r²SCAN run on In2Pd5Y [I4/mmm, no. 139] finished: reflectance (450 nm) = 54 %, reflectance (550 nm) = 46 %, reflectance (633 nm) = 53 %, reflectance (650 nm) = 52 %
r2SCAN shifted to the HSE06 gap run on K3Ag3ZnF8 [R-3m] finished: refractive index at 589 nm (across c) = 1.54, refractive index at 589 nm (along c) = 1.53
r2SCAN+SOC run on C9H16O5 [P2_1, no. 4] finished: valence spin splitting = 0.00 meV, conduction spin splitting = 0.00 meV
r2SCAN+U run on LaTi3O7 [P21/m] finished: electron density of states mass = 6.3 m_e, effective density of conduction states at 300 K = 4e+20 per cm³, distance to the next conduction band of its spin = 0.00 eV, hole mass = 14 m_e, hole density of states mass = 11 m_e, effective density of valence states at 300 K = 9.5e+20 per cm³
r²SCAN run on PdRu2Nb [P4/mmm, no. 123] finished: resistivity times mean free path along worst axis = 9.07 ×10⁻¹⁶ Ω m²
r²SCAN run on CoVSi [Pnma, no. 62] finished: elastic constant (C44) = 137 GPa, elastic constant (C55) = 138 GPa, elastic constant (C66) = 160 GPa
r²SCAN run on RhCu2Sr3O9 [P-3m1, no. 164] (remark: With all its spins parallel, the crystal lies 35 meV per spin above this order in r2SCAN, which is far less than in the model. So its spins don't follow the model, and none of these values can be relied on) finished: mean spins with what they induce (Cu) = 0.77 μB, mean spins with what they induce (Rh) = 3 μB
r2SCAN+U run on MnCo3MgO8 [C2, no. 5] finished: mean Bader basin volume (Mg) = 5.0 Å³, mean Bader basin volume (Co) = 7.0 Å³, mean Bader basin volume (Mn) = 6.7 Å³, mean Bader basin volume (O) = 12.5 Å³
r²SCAN run on V3Ni4Si4 [Immm] finished: log moment slope with log volume = 1.99, hydrostatic bulk modulus = 173 GPa
r²SCAN run on NH4NaLi2S2O8 [C2, no. 5] finished: gap slope with pressure = 143 meV/GPa, computed gap slope with log volume = -5.02 eV, computed least direct gap slope with log volume = -4.61 eV, hydrostatic bulk modulus = 35.0 GPa
r²SCAN run on UPm2Ca3N6 [C2/m, no. 12] (remark: 4f levels left out) finished: energy above hull = 1 meV/atom, density = 6.52 g/cm³
r²SCAN run on CdNi2Pr2 [P4/mbm, no. 127] finished: states at the Fermi level = 0.63 per eV per atom
r²SCAN run on IrGd2LiO6 [P2_1/c, no. 14] finished: magnetisation = 1.21 T, spin polarisation at Fermi level = 100 %
r2SCAN+U run on CoFe5P6O24 [R3, no. 146] finished: bulk over shear modulus = 2.85, longitudinal sound speed = 8.01 km/s, transverse sound speed = 3.92 km/s, mean sound speed = 4.40 km/s, Debye temperature = 575 K, minimum lattice thermal conductivity = 1.7 W/(m K)
r²SCAN run on Mo2GaCsO8 [P-3m1, no. 164] finished: hole mass (in the ab plane) = 3.0 m_e, hole mass (along c) = 16 m_e
r2SCAN+rVV10 run on Sn4S5 [I4/m, no. 87] finished: mean Bader charge (Sn) = 1.20 e, mean Bader charge (S) = -0.96 e
r2SCAN+rVV10 run on C16H14INO [P21] finished: mean electron effective mass = 4.40 m_e
r²SCAN run on Ir6TiZr5 [C2/m, no. 12] finished: electrons per atom (filled shells, Zr 4d) = 3.0, band centre from the Fermi level (filled shells, Zr 4d) = -2.88 eV, electrons per atom (filled shells, Ti 3d) = 2.8, band centre from the Fermi level (filled shells, Ti 3d) = -2.98 eV, electrons per atom (filled shells, Ir 5d) = 8.0, band centre from the Fermi level (filled shells, Ir 5d) = -3.18 eV
r²SCAN run on GaAu3Cu [P-1, no. 2] finished: resistivity times mean free path along worst axis = 14.7 ×10⁻¹⁶ Ω m²
r²SCAN run on V4C2SbS [P-6m2, no. 187] finished: computed band gap = 0.00 eV
r²SCAN run on V8C3N2 [C2/m] finished: elastic constant (C46) = 8.0 GPa
r2SCAN+U run on VTi2MgO6 [R3, no. 146] finished: energy above hull = 21 meV/atom, density = 4.30 g/cm³
r²SCAN run on Ca2Zn4InGe3 [P-4m2] finished: permittivity at 633 nm (ε1) = 7.2, permittivity at 633 nm (ε2) = 21
r²SCAN run on NiFeSb4 [P2/m, no. 10] finished: elastic constant (C44) = 48.0 GPa, elastic constant (C55) = 96.9 GPa, elastic constant (C66) = 83.1 GPa, elastic constant (C15) = -1.4 GPa, elastic constant (C25) = 5.9 GPa, elastic constant (C35) = -0.2 GPa